Simulation summary

| formula | system | method | remark | result |
|---|---|---|---|---|
| amorphous SiO2 with 4.1 OH per nm² | etch step (*O)2SiF2 + HF(g) + NH3(g) → (*O)SiF3 + *OH + NH3(g) (HF breaking the Si-O back bond, with NH3 as the proton's relay), at a site where one Si atom starts bonded to F at 1.58, F at 1.58, O at 1.59, O at 1.61 Å, 1.45 nm² cell | ωB97M-V//r²SCAN+rVV10 | not checked against measurements; a better way to the gas may need less; one patch of a glass that a learned potential made; one site of one small amorphous model; the product is barely a minimum; the reference surface relaxed to a lower form; the surface is metastable, as it has a lower form | product desorption energy 0.75 eV |
| H/Si(110) at a coverage of one H on every top-layer Si atom | etch step (*Si)(*SiH)2SiH + Br(g) → (*Si)(*SiH)2Si• + HBr(g) (Br• taking H), 1.25 nm² cell | HSE06-D3(BJ)//r²SCAN+rVV10 | not checked against measurements | desorption energy of the gas-phase product 0.32 eV |
| hydroxylated TiO2(001) (anatase), 4.7 terminal OH nm⁻² | etch step *Ti + *OH + HI(g) → *Ti-I + H2O(g) (HI turning OH into H2O), 1.28 nm² cell | rev-vdW-DF2//r²SCAN+rVV10 | not checked against measurements; a better way to the gas may need less | product desorption energy 1.61 eV |